HSE06 run on Ti6AgAu [F4132], 2/2 SL finished: density of states within about 0.4 eV of the Fermi level = 0.677 states/eV per atom
r2SCAN+SOC run on Pt5Pb [Cmmm] finished: density of states within about 0.4 eV of the Fermi level = 0.764 states/eV per atom
PBEsol run on RuPt4Au [Amm2] finished: density of states within about 0.4 eV of the Fermi level = 1.362 states/eV per atom
TASK run on LaCuSi [P63/mmc] finished: density of states within about 0.4 eV of the Fermi level = 0.381 states/eV per atom
vdW-DF-cx run on V2IrRh [Cmmm], 2/2 SL finished: density of states within about 0.4 eV of the Fermi level = 0.824 states/eV per atom
optPBE-vdW run on Pd4TeS [P-6m2], 1/1 SL finished: density of states within about 0.4 eV of the Fermi level = 0.604 states/eV per atom
r2SCAN+rVV10 run on Ti2Ir2SiGe [Pmn21] finished: density of states within about 0.4 eV of the Fermi level = 0.622 states/eV per atom
mBEEF run on Ca2Pb2AsP [P4mm] finished: density of states within about 0.4 eV of the Fermi level = 0.228 states/eV per atom
r²SCAN run on TaNbMo6 [P4/mmm], 1/1 SL finished: density of states within about 0.4 eV of the Fermi level = 0.489 states/eV per atom
PBEsol run on 211 MAX phase vanadium aluminium carbide finished: density of states within about 0.4 eV of the Fermi level = 0.543 states/eV per atom
MS0 run on Ru3Co2Cu [P3m1] finished: density of states within about 0.4 eV of the Fermi level = 0.718 states/eV per atom, spin polarisation near the Fermi level = -20.50 %, largest spin moment on one atom = 1.991 μB
LDA run on ZrTaC2 [R-3m], 1/1 SL finished: density of states within about 0.4 eV of the Fermi level = 0.273 states/eV per atom